With r2SCAN+D3(BJ), we obtain for LiO2Br (space group P4_2/ncm) a mean electron mass of 0.99 electron masses. With rVV10, we obtain for HfMo2Se8 (space group P-3m1) an energy of formation of -0.24 eV per atom. With r2SCAN+D3(BJ), we obtain for C2H3P (space group Cmc2_1) a mean electron mass of 1.37 electron masses. Calculations on Fe2RhCo2NiGa2 (space group P-4m2) with SevenNet-l3i5 (machine-learned potential) yield a volume of 12.4 Å³ per atom. Calculations on Cd4SSe2Te (space group P4/mmm) with GGA-PBEsol yield an energy of formation of -0.40 eV per atom. With GGA-PBEsol, we obtain for Sb2GaP3 (space group Immm) a density of states within about 0.2 eV of the Fermi level of 0.405 states/eV per atom. Calculations on PbCdSe2 (space group P3m1) with GGA-PBEsol yield an elastic constant C11 of 46.13 GPa, an elastic constant C12 of 28.19 GPa, an elastic constant C13 of 29.51 GPa, an elastic constant C33 of 58.25 GPa and an elastic constant C44 of -28.40 GPa. Calculations on Co3Al2Si (space group P4/mmm) (spins ferromagnetic) with RPA@PBEsol (remark: doubtful: it includes the strain energy of another functional's geometry) yield an energy of formation of -0.45 eV per atom.